Calculated properties

antimony trisulfide (#62) / HSE06@PBE / calculated electronic band gap: 1.71 eV [experimental value: band gap = 1.7 eV (0 K)]